Task: estimate the PET-OMat-S (machine-learned potential) result for the (010) surface of Hf2W2N5 in C2/m (4.3 Å film).
Answer: surface energy γ 1.02 J/m²

Q: What does r2SCAN+D3(BJ) give for a sheet of vulcanite CuTe in Pmmn (1 layer)?
A: The electron work function is 4.68 eV.

Q: What does DFT-r2SCAN give for a neutral Rh-on-Pb antisite (6-fold site) in Rh3Pb2Se2 in R-3m (28-atom cell, from the pure elements)?
A: The E_f is 2.24 eV.

Task: estimate the rev-vdW-DF2 result for ZrCuSiAs in P4/nmm.
Answer: DOS within ~0.4 eV of EF 0.213 states/eV per atom

Q: What does WC give for a 2D form of SrBiS2F?
A: The ionisation energy is 5.13 eV.

Q: What does DFT-HSE06 give for K4Mg4SbAs3 in I4mm (remark: doubtful: it includes the strain energy of another functional's geometry)?
A: The mixing enthalpy with respect to P4/nmm KMgAs and P4/nmm KMgSb is 8.151 meV/atom.

Q: What does DFT-r2SCAN give for W replacing Mo in Ti2MoSi6 in C222 (1 in 4)?
A: The unit-cell edge length a is 4.685 Å, the lattice parameter b is 8.121 Å, the cell length c is 6.483 Å, the average bond length at the dopant site (10 nearest neighbors) is 2.655 Å and the change in cell volume per atom is -0.017 %.

Task: estimate the AM05 result for Ta substituting for Nb in C15 NbCr2 in Fd-3m (1 in 8) (remark: doubtful: it includes the strain energy of another functional's geometry).
Answer: substitution energy -0.25 eV